First-principles data

Within r2SCAN+rVV10, a pristine freestanding hexagonal SiO₂ bilayer with one H₂O molecule on it (at the bottom of its well within the hole) is found to have a mean in-plane outward displacement of the nearest O atoms from the guest (pore widening) of -0.04 Å and a mean in-plane outward displacement of the nearest Si atoms from the guest (pore widening) of 0.00 Å.